First-principles data

(010)-oriented TiGeN<sub>2</sub>O surface (Cc), t<sub>film</sub> = 12.0 Å | r2SCAN | E<sub>vac</sub> − E<sub>CBM</sub> 3.15 eV
potassium tin hydride (KSnH) (P2<sub>1</sub>/m), (010) facet, t<sub>film</sub> = 6.9 Å | sX-LDA | E<sub>vac</sub> − E<sub>CBM</sub> 1.78 eV
SrCaSn intermetallic, slab cut parallel to the (110) plane, ~11 Å thick, outermost Ca replaced by Pb | TASK | E<sub>vac</sub> − E<sub>CBM</sub> 2.98 eV
rubidium hafnium telluride (Rb<sub>4</sub>HfTe<sub>4</sub>) (I-42m), (110) facet, t<sub>film</sub> = 15.7 Å | HSE06 | E<sub>vac</sub> − E<sub>CBM</sub> 1.67 eV
barium molybdenum oxide (BaMoO<sub>4</sub>) (P2<sub>1</sub>/m), (001) facet, t<sub>film</sub> = 22.4 Å | r2SCAN | E<sub>vac</sub> − E<sub>CBM</sub> 1.52 eV
ZnGaBi intermetallic (F-43m), (110) facet, t<sub>film</sub> = 9.3 Å | rev-vdW-DF2 | E<sub>vac</sub> − E<sub>CBM</sub> 3.94 eV
TlInF3 (C2/m), (110) surface, 4.2 Å film | vdW-DF3-opt1 | E<sub>vac</sub> − E<sub>CBM</sub> 3.55 eV
hafnium nickel aluminum antimonide (Hf<sub>2</sub>Ni<sub>2</sub>AlSb) (I-42d), (100) facet, t<sub>film</sub> = 10.5 Å | r²SCAN+rVV10 | E<sub>vac</sub> − E<sub>CBM</sub> 4.13 eV
ZrSHBr, neutral vacancy on the zirconium sublattice in a sheet, 48 atoms per supercell | LDA (remark: doubtful) | E<sub>vac</sub> − E<sub>CBM</sub> 5.11 eV
hafnium sulfide (HfS<sub>2</sub>) (R-3m), nanosheet, 2 ML | HSE12 | E<sub>vac</sub> − E<sub>CBM</sub> 4.90 eV
lanthanum scandium oxide (LaScO<sub>3</sub>) (P-6m2), (11-20) facet, t<sub>film</sub> = 8.9 Å | r2SCAN | E<sub>vac</sub> − E<sub>CBM</sub> 3.92 eV
Cs2SnCl6 (P-3m1), (10-10) surface, 18.7 Å film | vdW-DF2 | E<sub>vac</sub> − E<sub>CBM</sub> 3.98 eV
lutetium bismuth oxide (LuBiO<sub>2</sub>) (R-3m), (11-20) facet, t<sub>film</sub> = 6.8 Å | r²SCAN+D3(BJ) | E<sub>vac</sub> − E<sub>CBM</sub> 2.63 eV
Mn2Sn3O8 (C2/m), (100) surface, 10.0 Å film | r2SCAN | E<sub>vac</sub> − E<sub>CBM</sub> 3.85 eV
(100)-oriented ordered ZnS<sub>0.25</sub>Te<sub>0.75</sub> surface (I-42m), t<sub>film</sub> = 14.7 Å | HSE12s | E<sub>vac</sub> − E<sub>CBM</sub> 3.44 eV
RhTeBr, nanosheet | r²SCAN+D3(BJ) | E<sub>vac</sub> − E<sub>CBM</sub> 4.34 eV
(11-20)-oriented LiBC surface (P6<sub>3</sub>/mmc), t<sub>film</sub> = 6.9 Å | r2SCAN | E<sub>vac</sub> − E<sub>CBM</sub> 3.22 eV
TlCuSe (P4/nmm), sheet, 2 layers | LDA | E<sub>vac</sub> − E<sub>CBM</sub> 3.19 eV
(100)-oriented Al<sub>6</sub>P<sub>5</sub>Sb surface (C2), t<sub>film</sub> = 17.7 Å | PBEsol | E<sub>vac</sub> − E<sub>CBM</sub> 4.61 eV
Hg3Zn2Te5 (R3m), (11-20) surface, 9.0 Å film | r²SCAN+D4 | E<sub>vac</sub> − E<sub>CBM</sub> 3.94 eV
iridium indium oxide (IrInO<sub>4</sub>) (P2<sub>1</sub>/c), (001) facet, t<sub>film</sub> = 5.2 Å | r²SCAN+SOC | E<sub>vac</sub> − E<sub>CBM</sub> 5.86 eV
ordered Hf<sub>0.6</sub>Ti<sub>0.4</sub>S<sub>0.8</sub>Se<sub>1.2</sub> (Cm), nanosheet, 2 ML | mBEEF | E<sub>vac</sub> − E<sub>CBM</sub> 5.62 eV
cadmium tin oxide (CdSnO<sub>3</sub>) (P2<sub>1</sub>/m), (010) facet, t<sub>film</sub> = 9.8 Å | HSE06 | E<sub>vac</sub> − E<sub>CBM</sub> 4.49 eV
barium iridium phosphide (BaIrP) (Cmce), (001) facet, t<sub>film</sub> = 7.7 Å | r2SCAN | E<sub>vac</sub> − E<sub>CBM</sub> 3.78 eV
Rb2Cd2SSe2 (C2/m), (110) surface, 12.2 Å film | HSE06 | E<sub>vac</sub> − E<sub>CBM</sub> 1.99 eV
lanthanum lutetium oxide (LaLuO<sub>3</sub>) (P3m1), (11-20) facet, t<sub>film</sub> = 5.6 Å | r2SCAN | E<sub>vac</sub> − E<sub>CBM</sub> 1.16 eV
rubidium beryllium chloride (RbBeCl<sub>3</sub>) (Cmc2<sub>1</sub>), (010) facet, t<sub>film</sub> = 6.9 Å | HSE06 | E<sub>vac</sub> − E<sub>CBM</sub> 1.14 eV
yttrium scandium copper oxide (YScCu<sub>2</sub>O<sub>4</sub>) (P-3m1), (11-20) facet, t<sub>film</sub> = 5.0 Å | LDA | E<sub>vac</sub> − E<sub>CBM</sub> 2.43 eV
Mg<sub>2</sub>BN<sub>2</sub>Br, slab cut parallel to the (010) plane, ≈10-Å-thick layer | vdW-DF3-opt2 | E<sub>vac</sub> − E<sub>CBM</sub> 3.25 eV
(010)-oriented Cu<sub>2</sub>SiSe<sub>3</sub> surface (Cc), t<sub>film</sub> = 17.4 Å | PBEsol | E<sub>vac</sub> − E<sub>CBM</sub> 4.81 eV
bismuth aluminum oxide (BiAlO<sub>3</sub>), slab cut parallel to the (100) plane, ca. 8 Å thick, in the ordered crystal's own setting, outermost Bi sites occupied by Y | PBEsol | E<sub>vac</sub> − E<sub>CBM</sub> 3.24 eV
BeAg2SnS4 (I-42m), (100) surface, 10.5 Å film | HSE06 | E<sub>vac</sub> − E<sub>CBM</sub> 4.22 eV